DFT results

Within HSEsol, a substitutional Ag impurity at the Rh site in intermetallic BaRhIrSn$_2$ [P4/nmm, #129] (25% Ag) is found to have a density of states within about 0.4 eV of the Fermi level of 0.534 states/eV per atom.

Within DFT-PBEsol, CaRh2In [R-3m] is found to have a density of states within about 0.4 eV of the Fermi level of 0.865 states/eV per atom.

A neutral Se interstitial in La5PSe4 [I4/mmm] (30-atom cell) was studied in DFT-PBEsol, where its density of states within about 0.4 eV of the Fermi level equals 0.522 states/eV per atom.

A substitutional Pt impurity at the Ag site (site 4 of 5) in intermetallic Ag$_5$Al$_7$ [Pm, #6] (1 in 10) was studied in DFT (r2SCAN), where its density of states within about 0.4 eV of the Fermi level equals 0.297 states/eV per atom.

Sr2N2Cl [C2/c] was studied in DFT (r2SCAN), where its density of states within about 0.4 eV of the Fermi level equals 0.381 states/eV per atom.

intermetallic Pd$_6$AgBi [P4/mmm, #123] was studied in DFT (r2SCAN), where its density of states within about 0.4 eV of the Fermi level equals 0.707 states/eV per atom, its shear modulus (Hill average) equals 30.90 GPa, its Young's modulus (Hill average) equals 86.79 GPa, its elastic constant C11 equals 226.4 GPa, its elastic constant C12 equals 93.32 GPa and its elastic constant C13 equals 137.3 GPa.

Within optB88-vdW, the barium tantalum niobium oxide Ba$_2$TaNbO$_6$ [Fm$\bar{3}$m, #225] (remark: doubtful) is found to have a density of states within about 0.4 eV of the Fermi level of 0.315 states/eV per atom.

Te substituting for Se in Zr2Se [P63/mmc] (1 in 8) was studied in MS-B86bl, where its density of states within about 0.4 eV of the Fermi level equals 0.571 states/eV per atom.

Within DFT-PBEsol, neutral Na on the Ta site (site 1 of 2) in sodium strontium tantalum oxide NaSr$_2$Ta$_3$O$_9$ [P$\bar{3}$m1, #164] (45-atom cell) (remark: doubtful: the average over energy may be far from the value at the Fermi level itself, and can even change the other way) is found to have a density of states within about 0.4 eV of the Fermi level of 0.126 states/eV per atom.

A substitutional Zr impurity at the Sc site (next to 8 Al) in intermetallic Sc$_4$AgAl$_3$ [Pmmm, #47] (1 in 16) was studied in DFT-PBEsol, where its density of states within about 0.4 eV of the Fermi level equals 0.718 states/eV per atom.

Within DFT (r2SCAN), a substitutional O impurity at the B site in ytterbium boride YbB$_2$ [P6/mmm, #191] (1 in 36) (remark: doubtful) is found to have a density of states within about 0.4 eV of the Fermi level of 3.054 states/eV per atom.

A substitutional Mn impurity at the Hf site in rock-salt HfN [Fm$\bar{3}$m, #225] (3.7% Mn) was studied in AM05 (remark: doubtful: the run may have ended in a false, metastable or unconverged electronic or spin state), where its density of states within about 0.4 eV of the Fermi level equals 0.355 states/eV per atom, its net spin moment of the cell equals 0.000 μB and its largest spin moment on one atom equals 0.001 μB.

Within hybrid DFT (HSE06), neutral Sb on the P site in AlInPSb [P3m1, #156] (36-atom cell) is found to have a density of states within about 0.4 eV of the Fermi level of 0.029 states/eV per atom.

Within HSE06+D3(BJ), a neutral La vacancy in Ca2LaN2 [R-3m] (35-atom cell) is found to have a density of states within about 0.4 eV of the Fermi level of 0.150 states/eV per atom.

V$_5$B$_2$P [I4/mcm, #140] was studied in MGGAC, where its density of states within about 0.4 eV of the Fermi level equals 0.328 states/eV per atom.

A neutral Pd vacancy (site 4 of 6) in Pd9GaSn2 [I4mm] (24-atom cell) was studied in N12, where its density of states within about 0.4 eV of the Fermi level equals 0.396 states/eV per atom.

Within DFT (r2SCAN), a substitutional Cd impurity at the Ga site in gold gallium germanide Au$_5$Ga$_2$Ge$_2$ [C2/m, #12] (1 in 6) is found to have a density of states within about 0.4 eV of the Fermi level of 0.332 states/eV per atom.

Neutral Al on the Zr site in intermetallic Zr$_2$TiAl$_3$ [P6$_3$/mmc, #194] (36-atom cell) was studied in DFT-PBEsol, where its density of states within about 0.4 eV of the Fermi level equals 0.880 states/eV per atom.

Within N12, intermetallic ScNiZn$_4$ [Pmma, #51] is found to have a density of states within about 0.4 eV of the Fermi level of 0.513 states/eV per atom.

Within DFT-PBEsol, a neutral vacant vanadium site in vanadium molybdenum germanide VMo$_5$Ge$_2$ [P$\bar{4}$m2, #115] (32-atom cell) is found to have a density of states within about 0.4 eV of the Fermi level of 0.542 states/eV per atom.

Within DFT (r2SCAN), a substitutional Ta impurity at the Co site in manganese cobalt germanide Mn$_2$CoGe [F$\bar{4}$3m, #216] (1 in 8) is found to have a density of states within about 0.4 eV of the Fermi level of 0.417 states/eV per atom, a spin polarisation near the Fermi level of 11.25 %, a net spin moment of the cell of 61.99 μB and a largest spin moment on one atom of 3.730 μB.

Li substituting for Pd (11-fold site) in Pd2Ge [P31m] (1 in 18) was studied in hybrid DFT (HSE06), where its density of states within about 0.4 eV of the Fermi level equals 0.158 states/eV per atom.

A neutral As vacancy (8-fold site) in Ba2La4As3N2 [I4/mmm] (33-atom cell) was studied in DFT-PBEsol, where its density of states within about 0.4 eV of the Fermi level equals 0.347 states/eV per atom.

A neutral vacant Zn site in intermetallic Ca$_2$Pt$_3$Zn [R$\bar{3}$m, #166] (24-atom cell) was studied in DFT (LDA), where its density of states within about 0.4 eV of the Fermi level equals 0.425 states/eV per atom.

A substitutional Si impurity at the C site in zirconium gold carbide Zr$_2$AuC [P6$_3$/mmc, #194] (1 in 8) was studied in HISS, where its density of states within about 0.4 eV of the Fermi level equals 0.535 states/eV per atom.

P substituting for Te (site 3 of 3) in Hf2TiSe3Te3 [P3m1] (1 in 12) was studied in HSE06+D3(BJ), where its density of states within about 0.4 eV of the Fermi level equals 0.116 states/eV per atom.

Ti3Ag3S8 [R-3m] was studied in TASK, where its density of states within about 0.4 eV of the Fermi level equals 0.284 states/eV per atom.

Within SOGGA, Zr2IrPtGaAl [Amm2] is found to have a density of states within about 0.4 eV of the Fermi level of 0.705 states/eV per atom.

intermetallic LaSc$_3$Al$_8$ [Cm, #8] was studied in rev-vdW-DF2, where its density of states within about 0.4 eV of the Fermi level equals 0.597 states/eV per atom.

Within r2SCAN+D3(BJ)-ATM, a substitutional S impurity at the B site in hafnium boride HfB$_2$ [P$\bar{3}$m1, #164] (1 in 36) is found to have a density of states within about 0.4 eV of the Fermi level of 0.167 states/eV per atom.

A substitutional Y impurity at the Ca site in calcium copper oxide Ca$_2$Cu$_3$O$_5$ [Cmmm, #65] (1 in 8) was studied in hybrid DFT (HSE06), where its density of states within about 0.4 eV of the Fermi level equals 0.184 states/eV per atom.

W$_4$Ta$_2$PS$_9$Se$_2$ [P1, #1] (far pair) was studied in DFT (r2SCAN), where its density of states within about 0.4 eV of the Fermi level equals 0.420 states/eV per atom.